Simulation summary

| crystal | system | theory | d(H–Cl) for the bond formed by the reaction [Å] | H–Cl Mayer BO (bond made in the reaction) |
|---|---|---|---|---|
| reactant complex (RC) of the protolysis WCl5(g) + HCOOH(g) → W(HCOO)Cl4(g) + HCl(g) | spin multiplicity 2 | ωB97X-D3(BJ) | 2.00 | 0.18 |